Simulation summary

Compound, Symmetry, Theory, Result
BaRhS2, Cmcm, r2SCAN+rVV10, average volume per atom 24.4 Å³ per atom
RbK2MgCl5, Immm, HSE06, calculated minimum direct band gap 6.14 eV; calculated band gap in the presence of spin-orbit coupling 6.11 eV